* a Ge dangling bond (backed by two Si and one Ge) with added OH near the interface of SiO2 on relaxed Si0.25Ge0.75(001), 0.9 Å into the Si0.25Ge0.75 from interface 1: HSE06 (remark: one site in one model; one charge is only metastable; a lower structure may be missing; the passivant also bonds to other atoms; its rebonding leaves an atom further out short of a bond; this method missed its lab check) ε(+2/+1) − E_VBM, Si₀.₂₅Ge₀.₇₅ -0.32 eV, ε(+2/0) − E_VBM, Si₀.₂₅Ge₀.₇₅ -0.51 eV, ε(+1/0) − E_VBM, Si₀.₂₅Ge₀.₇₅ -0.70 eV